Simulation summary

crystal & symmetry & method & bulk modulus [GPa] \\
\hline
trigonal CCr2N2Ti & P3m1 & DFT-PBEsol & 333 \\
cubic InLaNi4 & F-43m & MACE-MPA-0 (machine-learned potential) & 120 \\